Relaxed structures from a DFT study of interstitial H at the 90° Shockley partial in Ge (Fd-3m)

They can include metastable forms and reference structures, such as a clean host or a free molecule. Learned potentials proposed many of the starting structures, and made any amorphous part.

The defect in the dipole's cell (Ge576H, charge +3), relaxed in r2SCAN with forces of up to 0.11 eV/Å left:
577
Lattice="19.6666 -19.7399 -0.006 21.9507 19.7399 -0.0039 0 0 16.0607" pbc="T T T"
Ge 24.106 -13.553 0.039
Ge 17.186 -13.548 0.04
Ge 19.498 -12.733 0.033
Ge 26.376 -12.683 0.03
Ge 12.457 -10.274 0.027
Ge 10.133 -6.041 0.046
Ge 32.106 3.54 0.042
Ge 32.088 6.062 0.03
Ge 34.417 6.964 0.037
Ge 27.419 9.461 -0.004
Ge 29.757 10.292 0.027
Ge 15.843 12.697 0.026
Ge 22.721 12.747 0.032
Ge 18.114 13.56 0.031
Ge 25.032 13.567 0.043
Ge 21.939 -16.851 0.094
Ge 17.297 -16.012 0.079
Ge 7.804 -6.944 0.051
Ge 10.122 -3.52 0.07
Ge 33.208 -3.043 0.063
Ge 5.284 -2.869 0.11
Ge 36.938 2.893 0.084
Ge 9.04 3.029 0.117
Ge 4.546 3.73 0.099
Ge 18.015 16.015 0.079
Ge 24.927 16.031 0.086
Ge 20.286 16.863 0.086
Ge 39.658 -0.41 0.163
Ge 2.592 0.425 0.19
Ge 37.314 0.435 0.202
Ge 33.197 -0.635 0.287
Ge 4.944 -0.408 0.264
Ge 9.487 0.651 0.547
Ge 11.862 0.665 1.492
Ge 29.991 -0.654 1.79
Ge 16.444 -0.415 1.764
Ge 23.394 -0.407 1.827
Ge 18.802 0.412 1.828
Ge 25.757 0.422 1.776
Ge 29.774 -10.225 1.939
Ge 32.082 -7.088 1.934
Ge 25.21 -7 1.948
Ge 20.658 -6.164 1.943
Ge 27.507 -6.207 1.931
Ge 27.55 -3.777 1.903
Ge 20.77 -3.698 1.903
Ge 13.728 -3.63 1.898
Ge 29.849 -3.066 1.927
Ge 16.128 -2.865 1.893
Ge 23.103 -2.861 1.896
Ge 19.1 2.866 1.89
Ge 26.074 2.873 1.897
Ge 12.308 3.046 1.863
Ge 28.473 3.646 1.901
Ge 21.431 3.707 1.901
Ge 14.62 3.752 1.877
Ge 14.681 6.193 1.922
Ge 21.549 6.172 1.944
Ge 16.982 6.994 1.941
Ge 10.122 7.1 1.939
Ge 12.432 10.236 1.942
Ge 20.658 -13.56 2.047
Ge 15.995 -12.742 2.041
Ge 22.953 -12.736 2.04
Ge 15.968 -10.267 2.005
Ge 22.909 -10.278 1.994
Ge 18.296 -9.454 1.993
Ge 11.289 -9.421 2.037
Ge 25.2 -9.443 1.985
Ge 18.329 -6.986 1.952
Ge 11.304 -6.912 2.041
Ge 34.355 -6.249 2.028
Ge 13.661 -6.115 1.956
H 31.481 -0.369 2.046
Ge 28.547 6.13 1.958
Ge 7.85 6.257 2.049
Ge 30.908 6.919 2.031
Ge 23.877 6.998 1.953
Ge 17.006 9.442 1.983
Ge 30.923 9.431 2.034
Ge 23.915 9.465 1.995
Ge 19.297 10.281 1.992
Ge 26.243 10.282 2.006
Ge 19.261 12.741 2.036
Ge 26.22 12.756 2.045
Ge 21.556 13.568 2.044
Ge 18.48 -16.844 2.095
Ge 20.774 -16.019 2.092
Ge 13.669 -13.577 2.055
Ge 6.594 -6.145 2.064
Ge 34.305 -3.812 2.1
Ge 6.514 -3.67 2.104
Ge 36.532 -2.892 2.085
Ge 8.832 -2.768 2.116
Ge 33.373 2.814 2.095
Ge 5.69 2.897 2.118
Ge 35.705 3.688 2.083
Ge 7.913 3.825 2.112
Ge 21.445 16.029 2.088
Ge 23.739 16.857 2.101
Ge 1.479 -0.417 2.193
Ge 36.162 -0.44 2.195
Ge 40.749 0.431 2.174
Ge 6.054 0.444 2.294
Ge 33.748 0.364 2.427
Ge 8.433 -0.326 2.484
Ge 12.928 -0.314 3.573
Ge 15.324 0.423 3.747
Ge 19.922 -0.419 3.841
Ge 22.274 0.426 3.846
Ge 29.014 0.368 3.766
Ge 28.624 -7.034 3.938
Ge 30.942 -6.34 3.939
Ge 30.941 -3.942 3.926
Ge 17.277 -3.698 3.907
Ge 24.194 -3.697 3.917
Ge 19.636 -2.876 3.907
Ge 26.502 -2.876 3.904
Ge 12.559 -2.764 3.897
Ge 26.703 -0.417 3.85
Ge 29.594 2.787 3.926
Ge 15.671 2.87 3.877
Ge 22.565 2.883 3.907
Ge 17.988 3.692 3.9
Ge 24.923 3.709 3.909
Ge 11.261 3.931 3.895
Ge 18.097 6.155 3.945
Ge 11.263 6.333 3.935
Ge 13.579 7.034 3.932
Ge 19.492 -12.739 4.048
Ge 26.372 -12.693 4.046
Ge 12.45 -10.284 4.043
Ge 19.455 -10.274 4.006
Ge 26.335 -10.258 3.997
Ge 14.789 -9.451 4.009
Ge 21.766 -9.452 3.997
Ge 28.627 -9.451 3.951
Ge 14.82 -6.965 3.968
Ge 21.792 -6.989 3.958
Ge 17.172 -6.167 3.954
Ge 24.099 -6.156 3.951
Ge 25.034 6.177 3.957
Ge 20.406 6.991 3.954
Ge 27.385 6.978 3.97
Ge 13.579 9.455 3.952
Ge 20.442 9.456 3.996
Ge 27.418 9.462 4.01
Ge 15.871 10.264 3.99
Ge 22.752 10.282 4.006
Ge 29.757 10.291 4.041
Ge 15.838 12.703 4.039
Ge 22.72 12.747 4.047
Ge 18.108 13.566 4.045
Ge 21.937 -16.854 4.109
Ge 17.288 -16.02 4.094
Ge 17.179 -13.557 4.055
Ge 24.102 -13.558 4.054
Ge 7.804 -6.945 4.065
Ge 10.134 -6.041 4.061
Ge 10.123 -3.52 4.084
Ge 33.156 -3.02 4.108
Ge 5.285 -2.869 4.124
Ge 36.926 2.883 4.103
Ge 9.042 3.029 4.131
Ge 32.063 3.512 4.08
Ge 4.543 3.726 4.114
Ge 32.066 6.043 4.054
Ge 34.401 6.949 4.055
Ge 25.032 13.567 4.057
Ge 18.005 16.023 4.099
Ge 24.927 16.03 4.1
Ge 20.28 16.863 4.101
Ge 39.612 -0.417 4.171
Ge 2.591 0.423 4.206
Ge 37.242 0.419 4.226
Ge 4.945 -0.409 4.278
Ge 32.687 -0.642 4.509
Ge 9.49 0.651 4.561
Ge 30.303 -0.65 5.529
Ge 11.864 0.666 5.506
Ge 16.445 -0.414 5.78
Ge 18.804 0.411 5.845
Ge 27.523 -6.189 5.941
Ge 20.76 -3.701 5.925
Ge 27.576 -3.749 5.91
Ge 13.728 -3.63 5.913
Ge 29.89 -3.039 5.898
Ge 16.129 -2.865 5.909
Ge 23.086 -2.862 5.921
Ge 23.331 -0.403 5.884
Ge 25.656 0.44 5.865
Ge 19.101 2.866 5.906
Ge 26.052 2.883 5.927
Ge 12.309 3.047 5.879
Ge 21.432 3.707 5.917
Ge 28.453 3.663 5.94
Ge 14.621 3.753 5.892
Ge 14.682 6.194 5.936
Ge 15.965 -10.271 6.021
Ge 22.911 -10.275 6.01
Ge 29.775 -10.229 5.956
Ge 18.293 -9.456 6.009
Ge 25.204 -9.437 6
Ge 32.088 -7.099 5.954
Ge 18.325 -6.988 5.968
Ge 25.222 -6.99 5.962
Ge 20.652 -6.166 5.961
Ge 34.358 -6.247 6.045
Ge 13.661 -6.116 5.971
Ge 28.537 6.141 5.984
Ge 21.549 6.172 5.959
Ge 16.982 6.995 5.954
Ge 23.877 6.998 5.968
Ge 10.123 7.097 5.956
Ge 17.005 9.444 5.994
Ge 23.915 9.465 6.009
Ge 12.434 10.228 5.962
Ge 19.297 10.282 6.005
Ge 26.243 10.282 6.022
Ge 19.259 12.742 6.048
Ge 18.476 -16.845 6.108
Ge 20.772 -16.02 6.106
Ge 13.665 -13.584 6.071
Ge 20.658 -13.56 6.061
Ge 15.991 -12.745 6.056
Ge 22.953 -12.734 6.054
Ge 11.288 -9.422 6.052
Ge 11.304 -6.912 6.056
Ge 6.594 -6.146 6.078
Ge 34.295 -3.813 6.102
Ge 6.514 -3.67 6.117
Ge 36.521 -2.889 6.108
Ge 8.833 -2.768 6.13
Ge 33.375 2.776 6.116
Ge 5.691 2.896 6.131
Ge 35.696 3.681 6.098
Ge 7.914 3.824 6.127
Ge 7.85 6.255 6.065
Ge 30.901 6.922 6.051
Ge 30.921 9.433 6.051
Ge 26.221 12.756 6.059
Ge 21.554 13.569 6.058
Ge 21.444 16.03 6.104
Ge 23.738 16.856 6.114
Ge 1.466 -0.419 6.197
Ge 40.728 0.427 6.179
Ge 36.145 -0.438 6.264
Ge 6.059 0.444 6.306
Ge 8.436 -0.326 6.498
Ge 33.76 0.33 6.451
Ge 12.928 -0.313 7.589
Ge 29.269 0.326 7.625
Ge 26.865 -0.414 7.787
Ge 15.325 0.424 7.764
Ge 28.628 -7.028 7.95
Ge 30.943 -6.327 7.947
Ge 30.947 -3.925 7.922
Ge 17.274 -3.698 7.926
Ge 24.211 -3.687 7.927
Ge 19.629 -2.876 7.928
Ge 26.528 -2.861 7.907
Ge 12.559 -2.763 7.912
Ge 19.901 -0.417 7.875
Ge 22.24 0.432 7.893
Ge 29.642 2.778 7.922
Ge 15.671 2.871 7.893
Ge 22.557 2.887 7.931
Ge 17.988 3.693 7.916
Ge 24.914 3.718 7.938
Ge 11.26 3.929 7.911
Ge 13.58 7.03 7.949
Ge 19.457 -10.271 8.021
Ge 26.337 -10.256 8.011
Ge 14.791 -9.448 8.024
Ge 21.769 -9.448 8.011
Ge 28.628 -9.447 7.965
Ge 14.82 -6.963 7.984
Ge 21.799 -6.984 7.972
Ge 17.171 -6.166 7.971
Ge 24.109 -6.149 7.964
Ge 18.097 6.155 7.959
Ge 25.029 6.183 7.979
Ge 11.263 6.331 7.952
Ge 20.407 6.991 7.97
Ge 27.38 6.986 7.994
Ge 13.582 9.45 7.97
Ge 20.442 9.455 8.009
Ge 27.416 9.467 8.03
Ge 15.873 10.26 8.005
Ge 22.752 10.281 8.021
Ge 15.842 12.696 8.049
Ge 21.939 -16.853 8.121
Ge 17.291 -16.017 8.107
Ge 17.181 -13.554 8.069
Ge 24.103 -13.557 8.068
Ge 19.494 -12.736 8.062
Ge 26.373 -12.691 8.06
Ge 12.453 -10.279 8.058
Ge 7.804 -6.943 8.081
Ge 10.134 -6.041 8.076
Ge 10.123 -3.519 8.099
Ge 33.168 -3.022 8.123
Ge 5.285 -2.869 8.138
Ge 36.932 2.882 8.115
Ge 9.041 3.028 8.147
Ge 32.083 3.533 8.085
Ge 4.545 3.727 8.127
Ge 32.076 6.055 8.069
Ge 34.407 6.958 8.069
Ge 29.756 10.294 8.058
Ge 22.721 12.746 8.06
Ge 18.11 13.564 8.06
Ge 25.032 13.566 8.072
Ge 18.009 16.021 8.108
Ge 24.928 16.03 8.114
Ge 20.281 16.863 8.117
Ge 39.626 -0.414 8.195
Ge 2.594 0.423 8.208
Ge 37.27 0.421 8.242
Ge 4.946 -0.409 8.286
Ge 32.711 -0.644 8.539
Ge 9.489 0.651 8.577
Ge 11.863 0.665 9.522
Ge 30.35 -0.651 9.552
Ge 16.438 -0.413 9.803
Ge 25.765 0.427 9.825
Ge 20.772 -3.696 9.937
Ge 27.588 -3.743 9.918
Ge 13.726 -3.629 9.93
Ge 29.901 -3.033 9.904
Ge 16.125 -2.864 9.926
Ge 23.104 -2.856 9.93
Ge 23.401 -0.402 9.873
Ge 18.793 0.414 9.874
Ge 19.097 2.869 9.926
Ge 26.077 2.878 9.933
Ge 12.308 3.046 9.895
Ge 28.478 3.647 9.937
Ge 21.428 3.71 9.94
Ge 14.62 3.753 9.909
Ge 15.969 -10.266 10.035
Ge 22.915 -10.272 10.024
Ge 29.776 -10.227 9.97
Ge 18.297 -9.452 10.023
Ge 25.207 -9.433 10.014
Ge 32.089 -7.092 9.963
Ge 18.331 -6.984 9.983
Ge 25.227 -6.986 9.975
Ge 20.66 -6.162 9.975
Ge 27.528 -6.183 9.952
Ge 13.66 -6.114 9.987
Ge 28.547 6.131 9.991
Ge 14.681 6.194 9.955
Ge 21.547 6.175 9.978
Ge 16.982 6.993 9.97
Ge 23.875 7 9.989
Ge 10.122 7.099 9.97
Ge 17.007 9.44 10.009
Ge 23.914 9.467 10.028
Ge 12.434 10.233 9.975
Ge 19.298 10.279 10.02
Ge 26.242 10.284 10.041
Ge 18.486 -16.842 10.12
Ge 20.779 -16.016 10.12
Ge 13.671 -13.577 10.084
Ge 20.662 -13.556 10.075
Ge 15.996 -12.74 10.071
Ge 22.957 -12.731 10.069
Ge 11.289 -9.418 10.067
Ge 11.303 -6.91 10.072
Ge 34.365 -6.255 10.055
Ge 6.593 -6.145 10.094
Ge 34.312 -3.823 10.106
Ge 6.514 -3.669 10.133
Ge 36.532 -2.89 10.119
Ge 8.832 -2.768 10.146
Ge 33.388 2.786 10.123
Ge 5.689 2.896 10.147
Ge 35.707 3.688 10.109
Ge 7.913 3.824 10.142
Ge 7.85 6.256 10.08
Ge 30.905 6.928 10.063
Ge 30.922 9.437 10.066
Ge 19.263 12.738 10.06
Ge 26.219 12.757 10.077
Ge 21.557 13.567 10.073
Ge 21.449 16.027 10.114
Ge 23.742 16.856 10.128
Ge 1.491 -0.416 10.21
Ge 40.771 0.434 10.179
Ge 36.172 -0.435 10.275
Ge 6.054 0.443 10.321
Ge 8.432 -0.327 10.512
Ge 33.793 0.341 10.453
Ge 12.922 -0.314 11.606
Ge 29.3 0.333 11.65
Ge 26.897 -0.411 11.805
Ge 15.316 0.423 11.782
Ge 30.96 -3.922 11.928
Ge 17.28 -3.695 11.939
Ge 24.222 -3.682 11.939
Ge 19.638 -2.872 11.939
Ge 26.54 -2.857 11.918
Ge 12.556 -2.764 11.929
Ge 19.933 -0.416 11.881
Ge 22.291 0.427 11.89
Ge 29.657 2.784 11.935
Ge 15.668 2.87 11.909
Ge 22.571 2.885 11.942
Ge 17.984 3.695 11.934
Ge 24.931 3.707 11.947
Ge 11.259 3.93 11.926
Ge 19.463 -10.266 12.036
Ge 26.339 -10.253 12.026
Ge 14.795 -9.444 12.038
Ge 21.774 -9.443 12.026
Ge 28.63 -9.443 11.979
Ge 14.823 -6.959 11.999
Ge 21.805 -6.979 11.987
Ge 28.632 -7.024 11.962
Ge 30.948 -6.323 11.96
Ge 17.175 -6.163 11.985
Ge 24.115 -6.144 11.977
Ge 18.095 6.157 11.977
Ge 25.036 6.176 11.991
Ge 11.262 6.332 11.967
Ge 13.577 7.037 11.966
Ge 20.404 6.994 11.987
Ge 27.388 6.974 12.005
Ge 13.578 9.459 11.988
Ge 20.441 9.457 12.027
Ge 27.419 9.46 12.043
Ge 15.875 10.255 12.02
Ge 22.751 10.283 12.038
Ge 21.938 -16.852 12.137
Ge 17.304 -16.008 12.12
Ge 24.104 -13.556 12.083
Ge 17.19 -13.546 12.083
Ge 19.501 -12.73 12.077
Ge 26.374 -12.689 12.075
Ge 12.457 -10.273 12.072
Ge 7.803 -6.943 12.097
Ge 10.133 -6.04 12.092
Ge 10.12 -3.519 12.116
Ge 33.189 -3.032 12.123
Ge 36.95 2.89 12.123
Ge 32.096 3.544 12.089
Ge 4.545 3.728 12.144
Ge 32.083 6.064 12.081
Ge 34.414 6.964 12.082
Ge 29.756 10.294 12.073
Ge 15.848 12.689 12.059
Ge 22.721 12.748 12.078
Ge 18.116 13.557 12.073
Ge 25.032 13.568 12.089
Ge 18.02 16.011 12.115
Ge 24.928 16.031 12.131
Ge 20.29 16.861 12.129
Ge 5.285 -2.869 12.154
Ge 39.682 -0.412 12.191
Ge 2.596 0.425 12.23
Ge 37.352 0.435 12.209
Ge 9.04 3.029 12.162
Ge 4.947 -0.408 12.306
Ge 32.754 -0.651 12.526
Ge 9.483 0.651 12.593
Ge 11.858 0.665 13.539
Ge 30.408 -0.647 13.57
Ge 16.443 -0.414 13.81
Ge 25.792 0.422 13.847
Ge 27.594 -3.74 13.931
Ge 13.728 -3.629 13.944
Ge 29.908 -3.02 13.904
Ge 16.128 -2.864 13.939
Ge 23.109 -2.855 13.943
Ge 23.421 -0.403 13.893
Ge 18.802 0.413 13.875
Ge 19.1 2.867 13.937
Ge 12.306 3.045 13.91
Ge 21.432 3.708 13.948
Ge 14.618 3.753 13.923
Ge 15.974 -10.258 14.05
Ge 22.917 -10.27 14.039
Ge 29.775 -10.224 13.985
Ge 18.302 -9.447 14.038
Ge 25.209 -9.431 14.029
Ge 32.082 -7.077 13.987
Ge 18.334 -6.98 13.997
Ge 25.23 -6.983 13.99
Ge 20.662 -6.159 13.989
Ge 27.533 -6.18 13.965
Ge 13.662 -6.114 14.002
Ge 20.776 -3.694 13.95
Ge 26.088 2.874 13.95
Ge 28.492 3.639 13.957
Ge 28.552 6.125 14.008
Ge 14.68 6.194 13.968
Ge 21.549 6.173 13.991
Ge 16.981 6.995 13.988
Ge 23.877 6.998 13.999
Ge 10.122 7.101 13.986
Ge 17.005 9.443 14.028
Ge 23.915 9.465 14.041
Ge 12.43 10.244 13.995
Ge 19.298 10.281 14.038
Ge 18.483 -16.841 14.139
Ge 20.778 -16.015 14.137
Ge 13.685 -13.56 14.097
Ge 20.663 -13.555 14.092
Ge 16.007 -12.729 14.085
Ge 22.958 -12.73 14.085
Ge 11.29 -9.418 14.082
Ge 11.304 -6.91 14.087
Ge 34.37 -6.273 14.068
Ge 6.593 -6.145 14.11
Ge 34.321 -3.847 14.103
Ge 6.513 -3.67 14.15
Ge 36.545 -2.906 14.126
Ge 33.418 2.823 14.122
Ge 35.732 3.711 14.12
Ge 7.85 6.257 14.095
Ge 30.908 6.928 14.077
Ge 30.923 9.437 14.08
Ge 26.243 10.282 14.053
Ge 19.263 12.739 14.079
Ge 26.22 12.756 14.091
Ge 21.556 13.569 14.09
Ge 21.449 16.029 14.133
Ge 23.741 16.858 14.146
Ge 8.83 -2.768 14.163
Ge 1.487 -0.415 14.232
Ge 36.314 -0.443 14.237
Ge 40.762 0.434 14.209
Ge 5.69 2.897 14.163
Ge 7.913 3.825 14.158
Ge 6.053 0.444 14.34
Ge 33.985 0.402 14.314
Ge 8.431 -0.327 14.53
Ge 12.925 -0.314 15.619
Ge 29.38 0.316 15.696
Ge 26.937 -0.428 15.824
Ge 15.322 0.423 15.793
Ge 26.543 -2.87 15.938
Ge 12.559 -2.764 15.943
Ge 19.923 -0.417 15.888
Ge 22.274 0.428 15.89
Ge 15.67 2.87 15.923
Ge 17.987 3.694 15.946
Ge 11.259 3.931 15.942
Ge 26.343 -10.245 16.042
Ge 21.771 -9.446 16.041
Ge 28.637 -9.43 15.995
Ge 14.823 -6.96 16.014
Ge 21.802 -6.981 16.001
Ge 28.635 -7.005 15.983
Ge 30.953 -6.275 15.986
Ge 17.175 -6.164 15.999
Ge 24.113 -6.148 15.992
Ge 30.927 -3.854 15.968
Ge 17.279 -3.696 15.953
Ge 24.22 -3.685 15.953
Ge 19.637 -2.874 15.952
Ge 29.674 2.779 15.961
Ge 22.567 2.884 15.953
Ge 24.926 3.709 15.955
Ge 18.096 6.156 15.991
Ge 25.034 6.177 16.003
Ge 11.262 6.332 15.981
Ge 13.578 7.034 15.979
Ge 20.406 6.992 16.001
Ge 27.386 6.977 16.015
Ge 13.58 9.454 15.999
Ge 20.442 9.456 16.042
Ge 15.873 10.26 16.04
Ge 19.46 -10.268 16.051
Ge 14.795 -9.444 16.054
Ge 22.752 10.282 16.052
